Computed values

CdRh₂S₄ (space group Fd3̄m, No. 227); HSE; calculated band gap 1.9 eV
calcium amide (space group C2/m, No. 12), (001) facet; r²SCAN+rVV10; surface energy 0.1 J/m2
CsK₄F₅ (space group I4/m, No. 87); HSE; calculated band gap 7.3 eV
ScPdAs (space group P4/nmm), (001) surface; r²SCAN+rVV10; surface energy 1.1 J/m2